Computed values

| compound | symmetry | system | theory | remark | result |
|---|---|---|---|---|---|
| Np2Ni2In | P4/mbm | (100) surface, 3.5 Å film | HSEsol | not the ground state | net moment 1.7 μB per atom |
| Hf6NbC7 | R-3m | - | PBEsol+DMFT | - | largest lasting moment of a d shell in the paramagnet 0.000 μB; largest instantaneous moment of a d shell 1.648 μB |
| IrMoV₂ | Fm-3m, no. 225 | tin replacing vanadium, 1/16 substitution | PET-OMat-S (machine-learned potential) | - | substitution energy 1.2 eV |
| Pt₅PdFe₂ | I4/mmm, no. 139 | - | r²SCAN | not the ground state | energy of formation -0.3 eV per atom |
| SnPb₅S₄Se₂ (10-10) surface | P-3m1, no. 164 | t_film = 7.3 Å | WC | - | ionization potential 4.8 eV |
| InPd₅ | R32, no. 155 | neutral vacancy on the palladium sublattice (next to 3 In and 9 Pd), Pd-rich case, periodic cell with 24 atoms | GGA-PBEsol | - | defect formation energy 1.1 eV |
| In₆Mg₅Sr | - | (010) surface slab, film thickness ca. 7 Å, Miller indices {110} in the underlying tetragonal lattice, Sn substitution at the outermost In positions | MGGAC | doubtful | density of states within about 0.2 eV of the Fermi level 0.520 states/eV per atom |
| FeTa₅ | P4/mmm, no. 123 | - | GGA-PBEsol | without LO-TO splitting | top optical phonon 230 cm⁻¹ |